Simulation summary

Zn0.625Cd0.375Se0.3125Te0.6875/InP0.6875Sb0.3125 on GaSb(110); HSE06+SOC; calculated Eg(second layer) 0.545 eV
Ra₂NiCl₆ (space group Fm-3m); r²SCAN+U+rVV10; Ra quadrupolar asymmetry parameter ηQ 0.00
Pd₄Au (space group Immm); r²SCAN+SOC; magnetocrystalline anisotropy K 0.37 MJ/m³; magnetic anisotropy energy (MAE) 0.045 meV per magnetic atom
AuZn₄ (space group I4/m); r2SCAN; Vzz(Au) 4.67 ×10²¹ V/m²; Au quadrupolar asymmetry parameter ηQ 0.00; absolute value of the nuclear quadrupole coupling constant of gold 61.7 MHz; Au NQR frequency ν_NQR (highest line) 30.9 MHz
Y2WO6 (space group P212121), interstitial W; r²SCAN with HSE06 band edges (remark: further charges may be stable; From another starting structure this defect rearranged the whole cell, so a lower form exists, its energies are upper limits, and its levels may be wrong); (+2/+1) charge transition level above the VBM 3.54 eV; (+2/+1) charge transition level below the CBM 1.45 eV; (+1/0) charge transition level above the VBM 4.14 eV; (+1/0) charge transition level below the CBM 0.85 eV
Ca4C3S (space group P-1); r2SCAN; atomic volume 20 Å³ per atom
zirconium pentatelluride (space group Cmcm); r²SCAN+rVV10; Zr quadrupolar asymmetry parameter ηQ 0.13
Cs₃AgCa₂Cl₉ (space group P-3m1); r2SCAN; Curie point temperature 31 K